DFT results

Within r²SCAN+rVV10, an unsaturated bond on a Ga atom bonded to three N atoms, close to the interface of HfO$_{2}$ on GaN(0001) (0.7 Å into the GaN from interface 1, the Ga face, (0001), of GaN against HfO2, total charge 0, reaction: Ga• + H2 → Ga-H + H) (remark: one path at one site in one model; the released atom ends up bonded, not free; a doubtful saddle; no saddle lies above both ends; not checked against measurements) is found to have a forward barrier height of 0.81 eV.